Simulation summary

crystal & symmetry & system & method & remark & result \\
\hline
tetragonal CaN2 & I4/mmm, no. 139 & - & HSE12 & - & atomic volume 12.7 Å^3/atom \\
orthorhombic Pd2AuNi3Cr2 & Fmmm, no. 69 & - & PBEsol & - & density of electronic states g(E) within roughly 0.4 eV on either side of the Fermi level 1.155 states/eV per atom; spin polarization near the Fermi level 70.12 %; Hill shear modulus 94.36 GPa; Young's modulus (Voigt–Reuss–Hill average) 243.9 GPa; maximum zone-centre vibrational frequency of the computational cell 286.9 cm-1; largest single-site spin moment (m_max) 2.716 Bohr magnetons \\
ScAu4Al & F-43m & - & OFR2 & - & atomic volume 18.5 Å^3/atom \\
rhombohedral Al5In2As6P & R3m, no. 160 & - & PBEsol & doubtful & conduction-band effective mass 0.08 mₑ \\
MgZn5O6 & P-3m1 & +1% uniaxial strain along [0001], other dimensions held & HSE06+BSE & - & refractive index at 589 nm including excitonic effects 2.109 \\
monoclinic ordered SrLuCuSe1.5S1.5 & Cm, no. 8 & - & PET-OMAD-S (machine-learned potential) & - & transverse wave speed cT in a polycrystalline solid 2.251 km/s; elastic Debye temperature θD 266.8 K \\
trigonal ordered Hf0.5Ti0.5SnC2 & P3m1, no. 156 & - & HSE06 & - & conduction-band effective mass 0.53 mₑ \\
ScGa2AlN4 & P2/m & on the lattice of ScIn2AlN4 & HSE06 & - & calculated minimum direct band gap 2.015 eV \\